Simulation summary

Within transition-state theory with Eckart tunneling on r2SCAN-D4//ωB97X-D3(BJ), the gas-phase silylation Nb((CH3)3CN)(N(CH3)2)3 + SiH4 → Nb((CH3)3CN)(N(CH3)2)2(SiH3) + HN(CH3)2 (remark: not checked against measurements) is found to have a log10 of the rate constant in cm³ molecule⁻¹ s⁻¹ (100 °C, high-pressure limit) of -27.1, a log10 of the rate constant in cm³ molecule⁻¹ s⁻¹ (200 °C, high-pressure limit) of -24.0, a log10 of the rate constant in cm³ molecule⁻¹ s⁻¹ (300 °C, high-pressure limit) of -21.9 and a log10 of the rate constant in cm³ molecule⁻¹ s⁻¹ (400 °C, high-pressure limit) of -20.4.

Within transition-state theory with Eckart tunneling on PBE0-D3(BJ)//ωB97X-D3(BJ), the gas-phase reaction Ru(C2H5)Cp(CO)2 + Si(OH)(NH2)3 → Ru(OSi(NH2)3)(C2H5)(CO)2 + CpH (second reactant: a molecular model of a silanol on nitride; surface modeled: silicon nitride) (remark: not checked against measurements; another of the model's groups binds in the highest saddle, which may lie too low; part of the path wasn't followed, so the barrier may be higher) is found to have a log10 of the rate constant in cm³ molecule⁻¹ s⁻¹ (100 °C, high-pressure limit) of -27.0, a log10 of the rate constant in cm³ molecule⁻¹ s⁻¹ (200 °C, high-pressure limit) of -25.0, a log10 of the rate constant in cm³ molecule⁻¹ s⁻¹ (300 °C, high-pressure limit) of -23.7 and a log10 of the rate constant in cm³ molecule⁻¹ s⁻¹ (400 °C, high-pressure limit) of -22.7.

the gas-phase abstraction TaI5 + CH3 → TaI4 + CH3I was studied in transition-state theory with Eckart tunneling on r2SCAN-D4//ωB97X-D3(BJ) (remark: not checked against measurements; strong spin-orbit coupling is left out), where its log10 of the rate constant in cm³ molecule⁻¹ s⁻¹ (100 °C, high-pressure limit) equals -12.6, its log10 of the rate constant in cm³ molecule⁻¹ s⁻¹ (200 °C, high-pressure limit) equals -12.5, its log10 of the rate constant in cm³ molecule⁻¹ s⁻¹ (300 °C, high-pressure limit) equals -12.5 and its log10 of the rate constant in cm³ molecule⁻¹ s⁻¹ (400 °C, high-pressure limit) equals -12.4.

Within transition-state theory with Eckart tunneling on PBE0-D3(BJ)//ωB97X-D3(BJ), the gas-phase silylation SiF4 + SiH4 → SiH3SiF3 + HF (remark: not checked against measurements) is found to have a log10 of the rate constant in cm³ molecule⁻¹ s⁻¹ (100 °C, high-pressure limit) of -49.8, a log10 of the rate constant in cm³ molecule⁻¹ s⁻¹ (200 °C, high-pressure limit) of -41.9, a log10 of the rate constant in cm³ molecule⁻¹ s⁻¹ (300 °C, high-pressure limit) of -36.7 and a log10 of the rate constant in cm³ molecule⁻¹ s⁻¹ (400 °C, high-pressure limit) of -32.9.

the gas-phase reaction HfCl4 + cyclo[NHSiH2NHSiH2] → Hf(NHSiH2NHSiH2Cl)Cl3 (second reactant: a molecular model of a silazane ring of two Si; surface modeled: silicon nitride) was studied in transition-state theory with Eckart tunneling on PBE0-D3(BJ)//ωB97X-D3(BJ) (remark: not checked against measurements; a structure keeps a stray imaginary mode; overstated, as the saddle lies below the reactants), where its log10 of the rate constant in cm³ molecule⁻¹ s⁻¹ (100 °C, high-pressure limit) equals -11.6, its log10 of the rate constant in cm³ molecule⁻¹ s⁻¹ (200 °C, high-pressure limit) equals -12.3, its log10 of the rate constant in cm³ molecule⁻¹ s⁻¹ (300 °C, high-pressure limit) equals -12.7 and its log10 of the rate constant in cm³ molecule⁻¹ s⁻¹ (400 °C, high-pressure limit) equals -13.0.

the gas-phase protolysis Ir(EtCp)(chd) + HCOOH → Ir(HCOO)(chd) + EtCpH (EtCpH: 1-ethylcyclopentadiene, chd: 1,3-cyclohexadiene) was studied in transition-state theory with Eckart tunneling on r2SCAN-D4//ωB97X-D3(BJ) (remark: the same calculation in ωB97M-V missed its lab check on rates), where its log10 of the rate constant in cm³ molecule⁻¹ s⁻¹ (100 °C, high-pressure limit) equals -30.0, its log10 of the rate constant in cm³ molecule⁻¹ s⁻¹ (200 °C, high-pressure limit) equals -26.8, its log10 of the rate constant in cm³ molecule⁻¹ s⁻¹ (300 °C, high-pressure limit) equals -24.7 and its log10 of the rate constant in cm³ molecule⁻¹ s⁻¹ (400 °C, high-pressure limit) equals -23.2.

Within transition-state theory with Eckart tunneling on PW6B95-D3(BJ)//ωB97X-D3(BJ), the addition reaction MoOF4 + BCl3 → Mo(BCl2O)ClF4 in the gas phase (remark: not checked against measurements; may be far slower at low pressure) is found to have a log10 of the rate constant in cm³ molecule⁻¹ s⁻¹ (100 °C, high-pressure limit) of -23.8, a log10 of the rate constant in cm³ molecule⁻¹ s⁻¹ (200 °C, high-pressure limit) of -21.8, a log10 of the rate constant in cm³ molecule⁻¹ s⁻¹ (300 °C, high-pressure limit) of -20.5 and a log10 of the rate constant in cm³ molecule⁻¹ s⁻¹ (400 °C, high-pressure limit) of -19.6.

Within transition-state theory with Eckart tunneling on ωB97M-V//ωB97X-D3(BJ), the abstraction reaction MoCl5 + CH3 → MoCl4 + CH3Cl in the gas phase (remark: not checked against measurements; overstated, as the saddle lies below the reactants) is found to have a log10 of the rate constant in cm³ molecule⁻¹ s⁻¹ (100 °C, high-pressure limit) of -14.6, a log10 of the rate constant in cm³ molecule⁻¹ s⁻¹ (200 °C, high-pressure limit) of -14.5, a log10 of the rate constant in cm³ molecule⁻¹ s⁻¹ (300 °C, high-pressure limit) of -14.4 and a log10 of the rate constant in cm³ molecule⁻¹ s⁻¹ (400 °C, high-pressure limit) of -14.3.

the gas-phase ligand exchange Ta(CH3)3Cl2 + SiH2Cl2 → Ta(CH3)2Cl3 + SiH2ClCH3 was studied in transition-state theory with Eckart tunneling on PW6B95-D3(BJ)//ωB97X-D3(BJ) (remark: not checked against measurements), where its log10 of the rate constant in cm³ molecule⁻¹ s⁻¹ (100 °C, high-pressure limit) equals -33.8, its log10 of the rate constant in cm³ molecule⁻¹ s⁻¹ (200 °C, high-pressure limit) equals -29.9, its log10 of the rate constant in cm³ molecule⁻¹ s⁻¹ (300 °C, high-pressure limit) equals -27.3 and its log10 of the rate constant in cm³ molecule⁻¹ s⁻¹ (400 °C, high-pressure limit) equals -25.5.

the gas-phase protolysis RhCp(CO)2 + N2H4 → Rh(NH2NH)(CO)2 + CpH was studied in transition-state theory with Eckart tunneling on PBE0-D3(BJ)//ωB97X-D3(BJ) (remark: the same calculation in ωB97M-V missed its lab check on rates), where its log10 of the rate constant in cm³ molecule⁻¹ s⁻¹ (100 °C, high-pressure limit) equals -31.0, its log10 of the rate constant in cm³ molecule⁻¹ s⁻¹ (200 °C, high-pressure limit) equals -27.5, its log10 of the rate constant in cm³ molecule⁻¹ s⁻¹ (300 °C, high-pressure limit) equals -25.2 and its log10 of the rate constant in cm³ molecule⁻¹ s⁻¹ (400 °C, high-pressure limit) equals -23.6.

Within transition-state theory with Eckart tunneling on PW6B95-D3(BJ)//ωB97X-D3(BJ), the gas-phase reaction MoO2Br2 + Si(OH)(OSiH3)3 → MoO(OSi(OSiH3)3)(OH)Br2 (second reactant: a molecular model of a lone silanol; surface modeled: silica) (remark: not checked against measurements) is found to have a log10 of the rate constant in cm³ molecule⁻¹ s⁻¹ (100 °C, high-pressure limit) of -24.5, a log10 of the rate constant in cm³ molecule⁻¹ s⁻¹ (200 °C, high-pressure limit) of -23.2, a log10 of the rate constant in cm³ molecule⁻¹ s⁻¹ (300 °C, high-pressure limit) of -22.2 and a log10 of the rate constant in cm³ molecule⁻¹ s⁻¹ (400 °C, high-pressure limit) of -21.5.

Within transition-state theory with Eckart tunneling on PBE0-D3(BJ)//ωB97X-D3(BJ), the gas-phase reaction Ru(C2H5)Cp(CO) + Si(OH)2(OSiH3)2 → RuH(OSi(OH)(OSiH3)2)(C2H5)Cp(CO) (second reactant: a molecular model of a geminal silanol; surface modeled: silica) (remark: not checked against measurements) is found to have a log10 of the rate constant in cm³ molecule⁻¹ s⁻¹ (100 °C, high-pressure limit) of -26.0, a log10 of the rate constant in cm³ molecule⁻¹ s⁻¹ (200 °C, high-pressure limit) of -24.2, a log10 of the rate constant in cm³ molecule⁻¹ s⁻¹ (300 °C, high-pressure limit) of -23.0 and a log10 of the rate constant in cm³ molecule⁻¹ s⁻¹ (400 °C, high-pressure limit) of -22.1.

the gas-phase silylation WCl5 + SiHCl3 → W(SiCl3)Cl4 + HCl was studied in transition-state theory with Eckart tunneling on PW6B95-D3(BJ)//ωB97X-D3(BJ) (ωB97X-V for some structures) (remark: not checked against measurements; strong spin-orbit coupling is left out), where its log10 of the rate constant in cm³ molecule⁻¹ s⁻¹ (100 °C, high-pressure limit) equals -31.7, its log10 of the rate constant in cm³ molecule⁻¹ s⁻¹ (200 °C, high-pressure limit) equals -28.1, its log10 of the rate constant in cm³ molecule⁻¹ s⁻¹ (300 °C, high-pressure limit) equals -25.7 and its log10 of the rate constant in cm³ molecule⁻¹ s⁻¹ (400 °C, high-pressure limit) equals -23.9.

the gas-phase reaction SiCl3(CH2CH2CH3) + SiF(OSiH3)3 → SiFCl2(CH2CH2CH3) + SiCl(OSiH3)3 (second reactant: a molecular model of a fluoride; surface modeled: silica) was studied in transition-state theory with Eckart tunneling on PBE0-D3(BJ)//ωB97X-D3(BJ) (remark: not checked against measurements), where its log10 of the rate constant in cm³ molecule⁻¹ s⁻¹ (100 °C, high-pressure limit) equals -40.3, its log10 of the rate constant in cm³ molecule⁻¹ s⁻¹ (200 °C, high-pressure limit) equals -35.3, its log10 of the rate constant in cm³ molecule⁻¹ s⁻¹ (300 °C, high-pressure limit) equals -32.0 and its log10 of the rate constant in cm³ molecule⁻¹ s⁻¹ (400 °C, high-pressure limit) equals -29.7.

Within transition-state theory with Eckart tunneling on PW6B95-D3(BJ)//ωB97X-D3(BJ), the gas-phase ligand exchange Ir(MeCp)(chd) + AlCl3 → Ir(chd)Cl + Al(MeCp)Cl2 (chd: 1,3-cyclohexadiene) (remark: not checked against measurements; in ωB97M-V at 300 °C it's limited by the products' separation, so only an upper bound) is found to have a log10 of the rate constant in cm³ molecule⁻¹ s⁻¹ (100 °C, high-pressure limit) of -27.6, a log10 of the rate constant in cm³ molecule⁻¹ s⁻¹ (200 °C, high-pressure limit) of -23.4, a log10 of the rate constant in cm³ molecule⁻¹ s⁻¹ (300 °C, high-pressure limit) of -20.8 and a log10 of the rate constant in cm³ molecule⁻¹ s⁻¹ (400 °C, high-pressure limit) of -18.9.

Within transition-state theory with Eckart tunneling on ωB97M-V//ωB97X-D3(BJ), the abstraction reaction BCl3 + SiCl3 → BCl2 + SiCl4 in the gas phase is found to have a log10 of the rate constant in cm³ molecule⁻¹ s⁻¹ (100 °C, high-pressure limit) of -23.8, a log10 of the rate constant in cm³ molecule⁻¹ s⁻¹ (200 °C, high-pressure limit) of -21.9, a log10 of the rate constant in cm³ molecule⁻¹ s⁻¹ (300 °C, high-pressure limit) of -20.6 and a log10 of the rate constant in cm³ molecule⁻¹ s⁻¹ (400 °C, high-pressure limit) of -19.7.